Computed values

FeAl3Si2 (Pbcn) by HSE06 hybrid DFT -> computed band-gap energy 0.00 eV
C2H8Cl6CuNZr (P21/c) by r2SCAN+rVV10 -> elastic modulus c11 19.6 GPa, elastic modulus c12 13.0 GPa, elastic modulus c13 11.2 GPa, elastic modulus c22 21.3 GPa, elastic modulus c23 13.8 GPa, elastic modulus c33 40.4 GPa
Rb3Fe2S4 (Pnma) by r2SCAN+rVV10 shifted to the HSE06 gap -> computed absorption onset energy minus bandgap 0.03 eV, direct-transition absorption onset at α = 10 × 10⁴ cm⁻¹ 2.57 eV, direct contribution to the absorption coefficient at 589 nm 0.00 per μm, ideal PCE at 0.5 μm absorber thickness (direct transitions only) 10.0 %
cubic La3Ni4Al4 (I-43m) by r2SCAN meta-GGA -> La 5d partial density of states at the Fermi level per eV per La atom 0.69, La 4f partial density of states at the Fermi level per eV per La atom 0.059, Ni 3d partial density of states at the Fermi level per eV per Ni atom 0.46, Al 3p partial density of states at the Fermi level per eV per Al atom 0.34
monoclinic CsRb3Ag2Bi2 (Pm) by r2SCAN+rVV10 -> valence-band separation E_v1 − E_v2 0.04 eV
orthorhombic Ba2YAlS5 (Cmc21) by HSE06 hybrid DFT -> computed band-gap energy 3.02 eV
NbRh2Cu (P4/mmm) by r2SCAN meta-GGA -> elastic modulus c11 339 GPa, elastic modulus c12 166 GPa, elastic modulus c13 200 GPa, elastic modulus c33 345 GPa, elastic modulus c44 128 GPa, elastic modulus c66 138 GPa
monoclinic Ca2CoTiO6 (P21/c) by r2SCAN+U -> m_e*[010] 2.0 m_e, electron effective mass at 23° from the normal to the bc plane 2.1 m_e, effective mass of electrons at an angle of 4° to [10−1] 9.5 m_e
triclinic Mn7(HPO4)4(PO4)2 (P-1) by r2SCAN+U -> conduction-band effective mass 0.49 m_e
monoclinic Tl2Cd(TeO3)2 (C2/m) by HSE06 hybrid DFT -> computed direct band gap 2.74 eV, computed E_g^SOC 2.27 eV, computed lowest direct energy gap with spin–orbit effects 2.66 eV
monoclinic Sr4Pd2Cu (Cm) by r2SCAN meta-GGA -> occupation n_4d per Pd atom 9.7, centre of gravity of the occupied Pd 4d states with respect to the Fermi energy -2.73 eV, occupation n_3d per Cu atom 9.9, centre of gravity of the occupied Cu 3d states with respect to the Fermi energy -2.74 eV
orthorhombic La2Cu4Zn5 (Fmmm) by r2SCAN meta-GGA -> absorption cross section per unit volume of a small sphere in water from 400 to 700 nm 19 μm²/μm³, absorption cross section per unit volume of a small sphere in water from 700 to 1350 nm 5.2 μm²/μm³
monoclinic Li4PdGeO6 (C2) by r2SCAN meta-GGA -> cell volume per atom 8.7 Å^3/atom
orthorhombic Mo2MnB2 (Immm) by r2SCAN meta-GGA -> real permittivity ε′ at 633 nm 1.5, imaginary dielectric function ε_2(633 nm) 26
monoclinic RbLiPbCl4 (P21/m) by r2SCAN+rVV10 -> b-axis hole effective mass 1.9 m_e, effective mass of holes in a direction inclined at 9° to [101] 2.5 m_e, effective mass of holes in a direction inclined at 8° to [10−1] 8.1 m_e
tetragonal La3Ru2Zn (P4/mmm) by r2SCAN meta-GGA -> mean Bader effective charge Q_B of La 1.19 e, mean Bader effective charge Q_B of Ru -1.39 e, mean Bader effective charge Q_B of Zn -0.80 e